DFT results

| crystal | space group | case | functional | remark | VBM depth below vacuum [eV] |
|---|---|---|---|---|---|
| Hf2Se6Zr | C2/m | 2D form, 2 layers | LDA | - | 5.74 |
| yttrium(III) telluride | Fddd | (010) surface plane, 12.1 Å film | GGA-PBEsol | - | 5.01 |
| β-F6Na2Th | - | (10-10) surface plane, 20.7 Å film | GGA-PBEsol | - | 7.87 |
| In5N4P | R3m | (11-20) surface plane, 5.4 Å film | GGA-PBEsol | - | 5.04 |
| CdZn2S2Se | R3m | (11-20) surface, 7.9 Å film | r²SCAN | - | 6.15 |
| RbLi2F3 | I4/mmm | (100) surface, 9.6 Å film | optPBE-vdW | - | 7.01 |
| S6Sn2Zr | P-31m | 2D form, 3 layers | r2SCAN+D3(BJ) | - | 6.90 |
| ZnAl2Se4 | I-42m | (101) surface, 4.9 Å film | LDA | - | 6.35 |
| PdPS | Pbcn | sheet, 2 layers | HISS | - | 6.73 |
| NaAg2AsO4 | I-42m | (100) surface, 9.9 Å film | HISS | - | 7.19 |
| cobalt antimonate | P-31m | (11-20) surface plane, 10.4 Å film | HSE06 | not the ground state | 7.53 |
| CrCuO3SSr2 | P4/nmm | (100) surface plane, 9.7 Å film | HSE06 | - | 3.85 |
| Nb2Mo2O11 | R-3m | sheet, 2 layers | rVV10 | - | 8.77 |
| antimony phosphide | R3m | 2D form, 1 layer | r2SCAN+D3(BJ) | doubtful | 5.47 |
| CsSb2TlZn2 | P-3m1 | (11-20) surface plane, 4.5 Å film | GGA-PBEsol | - | 3.94 |
| SrTeO4 | P2/c | (010) surface, 6.0 Å film | r²SCAN | - | 5.81 |